First-principles data

Compound & Symmetry & Case & Functional & Remark & Result \\
\hline
BaCuAs(100) & I4_1md, No. 109 & 6.6 Å thick layer & optPBE-vdW & - & workfunction 3.42 eV \\
La3AuGa3Ge2 & P-62m & (10-10) surface, 6.3 Å film & r2SCAN meta-GGA & - & specific surface energy 0.81 J m⁻² \\
ordered Ba0.5Sr0.5AgZn(11-20) & P-3m1, No. 164 & 6.9 Å thick layer & r2SCAN meta-GGA & doubtful & near-Fermi-level density of states (DOS, window half-width ≈ 0.2 eV) 0.687 states/eV per atom \\
TiRh3Au5 & Imm2, No. 44 & - & DFT-LDA & - & theoretical bandgap energy 0.00 eV \\